Computed values

r²SCAN+rVV10//rev-vdW-DF2 predicts that the reaction Ti(N(CH3)2)(NH3)(Cp)* → Ti(HN(CH3)2)(NH2)(Cp)* on N/Ti-terminated TiN(100) (remark: the same calculation in rev-vdW-DF2 missed its lab check; further bonds break past the saddle) has an activation energy from the adsorbed reactant of 1.02 eV. r²SCAN+rVV10//rev-vdW-DF2 gives the reaction H2* → 2 H* on Al/Sc-terminated Al3Sc(111) precovered with 13.8 N per nm² (1.16 nm² of surface per periodic cell) (remark: the same calculation in rev-vdW-DF2 missed its lab check on clean surfaces' barriers; the surface itself rearranges; the layer rearranges into a lower form than its reference; counts from the reactant's rearranged layer; the layer is metastable) an activation energy from the adsorbed reactant of 0.62 eV and a reverse E_a relative to isolated adsorbed products of 2.52 eV. r²SCAN+rVV10//rev-vdW-DF2 gives the elementary step H2* → 2H* on Ir(111) with a B precoverage of 23.3 × 10¹⁴ atoms/cm² (1.03 nm² of surface per periodic cell) (remark: the same calculation in rev-vdW-DF2 missed its lab check on clean surfaces' barriers; the search may have missed a lower arrangement of the layer) an activation energy from the adsorbed reactant of 0.27 eV, a reverse E_a relative to isolated adsorbed products of 1.62 eV and an apparent activation barrier, referenced to the gas-phase reactant of 0.18 eV. RPBE//rev-vdW-DF2 predicts that the surface reaction SiHI* → SiH* + I* on the Si-terminated IrSi(011) surface (axes b < a < c) has an activation energy from the adsorbed reactant of 0.41 eV. optB88-vdW//rev-vdW-DF2 gives H atom transfer from adsorbed CH3NCCH2 to the Al-terminated RuAl(100) surface, leaving CH2CNCH2* (remark: the same calculation in rev-vdW-DF2 missed its lab check; the barrier may be too low, as DFT didn't follow the whole path) an activation energy from the adsorbed reactant of 1.01 eV and an apparent activation barrier, referenced to the gas-phase reactant of -1.57 eV. rev-vdW-DF2 gives F atom transfer from adsorbed SiClF to the Si-terminated C54-TiSi2(111) surface, leaving SiCl* (remark: this method missed its lab check) an activation energy from the adsorbed reactant of 0.85 eV. RPBE//rev-vdW-DF2 gives decomposition of adsorbed CHCHCHCHC to adsorbed CHCHCHC and adsorbed CH on Al/Ni-terminated NiAl(110) an activation energy from the adsorbed reactant of 1.67 eV. rev-vdW-DF2 gives Ru–acac bond cleavage on Ru(0001) (Ru(acac)(CO)2* → Ru(CO)2* + acac*) (acac: acetylacetonate) (remark: this method missed its lab check) an activation energy from the adsorbed reactant of 0.94 eV. RPBE//rev-vdW-DF2 gives CH2CO* → CH2* + CO* on Mo(321) an activation energy from the adsorbed reactant of 0.79 eV and an apparent activation barrier, referenced to the gas-phase reactant of -1.14 eV. rev-vdW-DF2 predicts that decomposition of adsorbed CCHNC to adsorbed CHC and adsorbed CN on Co/Si-terminated CoSi(100) (remark: this method missed its lab check) has an activation energy from the adsorbed reactant of 0.99 eV. r²SCAN+rVV10//rev-vdW-DF2 predicts that the elementary step CH3NH* → CH2NH* + H* at the Ni/Si-terminated (111) surface of NiSi (remark: the same calculation in rev-vdW-DF2 missed its lab check; the barrier may be too low, as DFT didn't follow the whole path) has an activation energy from the adsorbed reactant of 0.98 eV. optB88-vdW//rev-vdW-DF2 predicts that the elementary step Ir(C2H5)(CO)3* → Ir(C2H4)(CO)3* + H* at the Al/Ir-terminated (110) surface of IrAl (remark: the same calculation in rev-vdW-DF2 missed its lab check) has an activation energy from the adsorbed reactant of 0.97 eV. optB88-vdW//rev-vdW-DF2 gives the reaction Rh(cod)(Cp)* → Rh(cyclo[CH2CH2CHCHCH2CHCHCH])(Cp)* + H* on Rh(111) precovered with 1.3 (Cp) per nm² (1.57 nm² cell, cod: 1,5-cyclooctadiene) (remark: the same calculation in rev-vdW-DF2 missed its lab check on clean surfaces' barriers) an activation energy from the adsorbed reactant of 0.64 eV and a difference in gas-referenced transition-state energy between the covered and clean surfaces (covered − clean) of 0.16 eV. optB88-vdW//rev-vdW-DF2 predicts that the surface reaction Ta(NH2)F2(a) → Ta(NH)F2(a) + H(a) on the N termination of ε-TaN(10-11) (remark: the same calculation in rev-vdW-DF2 missed its lab check) has an activation energy from the adsorbed reactant of 1.14 eV. r²SCAN+rVV10//rev-vdW-DF2 gives Br atom transfer from adsorbed MoOBr2 to the Si-terminated Mo3Si(110) surface, leaving MoOBr* (remark: the same calculation in rev-vdW-DF2 missed its lab check) an activation energy from the adsorbed reactant of 0.20 eV. rev-vdW-DF2 predicts that H atom transfer from adsorbed SiHN(CH3)2 to the Si-terminated CoSi2(111) surface, leaving SiN(CH3)2* (remark: this method missed its lab check) has an activation energy from the adsorbed reactant of 0.68 eV. RPBE//rev-vdW-DF2 gives the surface reaction HCN* → CN* + H* on the Si-terminated MnP-type RhSi(011) surface (axes b < a < c) an activation energy from the adsorbed reactant of 1.01 eV and an apparent activation barrier, referenced to the gas-phase reactant of 0.53 eV. r²SCAN+rVV10//rev-vdW-DF2 gives the reaction Co(PF3)2* → Co(PF3)* + PF3* on Co(0001) (remark: the same calculation in rev-vdW-DF2 missed its lab check; a bond is so stretched that an adsorbate may be little more than its pieces; a ligand is bound by another atom than usual; the saddle is mainly another motion than the bond's breaking; further bonds break past the saddle) an activation energy from the adsorbed reactant of 0.14 eV. optB88-vdW//rev-vdW-DF2 predicts that SiH3SiH2SiH2(a) → SiH2SiH2(a) + SiH3(a) on the (110) face of CsCl-prototype RuSi terminated by both Ru and Si (remark: the same calculation in rev-vdW-DF2 missed its lab check; an adsorbate has partly split; the saddle has no imaginary mode on a rigid slab; an earlier saddle may be higher; further bonds break past the saddle) has an activation energy from the adsorbed reactant of 1.23 eV. optB88-vdW//rev-vdW-DF2 gives the reaction AlH(N(CH3)2)* → Al(N(CH3)2)* + H* on Al-terminated Al3Ti(110) (remark: the same calculation in rev-vdW-DF2 missed its lab check) an activation energy from the adsorbed reactant of 0.80 eV. rev-vdW-DF2 gives F atom transfer from adsorbed SiF3I to the Si-terminated TaSi2(10-12) surface, leaving SiF2I* (remark: this method missed its lab check; a lower path, on which other bonds change too, may exist) an activation energy from the adsorbed reactant of 0.79 eV and an apparent activation barrier, referenced to the gas-phase reactant of 0.44 eV. optB88-vdW//rev-vdW-DF2 predicts that the reaction Al(acac)(CH3)* → Al(acac)* + CH3* on Ni(111) (acac: acetylacetonate) (remark: the same calculation in rev-vdW-DF2 missed its lab check; the barrier may be too low, as DFT didn't follow the whole path) has an activation energy from the adsorbed reactant of 0.94 eV. r²SCAN+rVV10//rev-vdW-DF2 predicts that the reaction CH3C* → CH3* + C* on Si-terminated TiSi(210) (axes b < c < a) (remark: the same calculation in rev-vdW-DF2 missed its lab check) has an activation energy from the adsorbed reactant of 2.23 eV. optB88-vdW//rev-vdW-DF2 gives the reaction Al(CH3O)Cl2* → Al(CH3O)Cl* + Cl* on Al-terminated Al3Ta(110) (remark: the same calculation in rev-vdW-DF2 missed its lab check; the top lies below the separated reactants or products) an activation energy from the adsorbed reactant of 0.56 eV and an apparent activation barrier, referenced to the gas-phase reactant of -2.28 eV. optB88-vdW//rev-vdW-DF2 predicts that the reaction ScCpCl* → Sc(Cp)* + Cl* on Sc/Si-terminated ScSi(010) (axes c < a < b) (remark: the same calculation in rev-vdW-DF2 missed its lab check; the program warned about an electronic state) has an activation energy from the adsorbed reactant of 0.85 eV. r²SCAN+rVV10//rev-vdW-DF2 predicts that the reaction W(C2H4)Br* → W(C2H4)* + Br* on W(110) (remark: the same calculation in rev-vdW-DF2 missed its lab check) has an activation energy from the adsorbed reactant of 0.53 eV. optB88-vdW//rev-vdW-DF2 gives the reaction CH3NC(CH3)NCH* → CH3NC(CH3)NC* + H* on Al/Rh-terminated RhAl(110) (remark: the same calculation in rev-vdW-DF2 missed its lab check) an activation energy from the adsorbed reactant of 0.97 eV. optB88-vdW//rev-vdW-DF2 predicts that H atom transfer from adsorbed CH2CH to the Si-terminated Mo5Si3(110) surface, leaving CH2C* (remark: the same calculation in rev-vdW-DF2 missed its lab check; the barrier may be too low, as DFT didn't follow the whole path) has an activation energy from the adsorbed reactant of 0.84 eV. r²SCAN+rVV10//rev-vdW-DF2 gives the PtSi(011) surface reaction cyclo[CH2CHCHCHCH2CHCHCH]* → cyclo[CH2CHCHCHCHCHCHCH]* + H* (silicon termination, unit cell with b < a < c) (remark: the same calculation in rev-vdW-DF2 missed its lab check) an activation energy from the adsorbed reactant of 0.85 eV. rev-vdW-DF2 gives CCCCC* → CCC* + C2* on the Al-terminated γ-TiAl (110) surface (remark: this method missed its lab check; the saddle has no imaginary mode on a rigid slab; the barrier may be too low, as DFT didn't follow the whole path) an activation energy from the adsorbed reactant of 1.32 eV. optB88-vdW//rev-vdW-DF2 gives the reaction Cu(CH3)* → Cu* + CH3* on Al-terminated θ-CuAl2(001) (remark: the same calculation in rev-vdW-DF2 missed its lab check; the saddle has no imaginary mode on a rigid slab) an activation energy from the adsorbed reactant of 0.24 eV. r²SCAN+rVV10//rev-vdW-DF2 gives the elementary step AlH2F* → AlHF* + H* at the Al/Co-terminated (110) surface of CoAl (remark: the same calculation in rev-vdW-DF2 missed its lab check; the slab's lower magnetic state isn't used) an activation energy from the adsorbed reactant of 0.02 eV and an apparent activation barrier, referenced to the gas-phase reactant of -3.99 eV.